Computed values

Crystal  Space group  Case  Theory  Average electron effective mass [m₀]
Li2CdSiO4  C2/m  (001) in-plane biaxial strain of +1.2%  DFT (PBEsol)  0.43